First-principles data

When Ir thermal ALD on Ir(111) with IrCl(CO)3 as the precursor and B2H6 as the co-reactant (doses: 10 Pa for 2 s then 100 Pa for 10 s, with 5 s purges) is calculated with a mean-field microkinetic model on r2SCAN+rVV10//rev-vdW-DF2 (worse than guessing on published processes) (remark: this model missed its lab check; the model has no sink for the precursor's carbon, so any that stays limits growth; no sign that the precursor is stable; saturation is unsure, as dense layers rebuild the surface), the upper bound of the ALD temperature window, 50–400 °C scan is 175 °C. When thermal ALD of Rh on Rh(211) from Rh(C2H4)2Cp, then O3 (doses: 10 Pa for 2 s then 100 Pa for 10 s, with 5 s purges) is calculated with a mean-field microkinetic model on RPBE//rev-vdW-DF2 (worse than guessing on published processes) (remark: this model missed its lab check; every site acts as a step edge in the model; the precursor already loosens a ligand as it lands; the model has no sink for the precursor's carbon, so any that stays limits growth; no sign that the precursor is stable; saturation is unsure, as dense layers rebuild the surface; near this end, the outcome rests on a by-product's vapour pressure, which is very unsure; near this end, etching may be this functional's error), the upper bound of the ALD temperature window, 50–400 °C scan is 375 °C.